DFT results

According to DD-RSH-CAM, Cd on Ga's site in ZnInGaO4 (space group R3m) has a displacement of the Cd atom from the lattice site (charge +1) of 0.12 Å.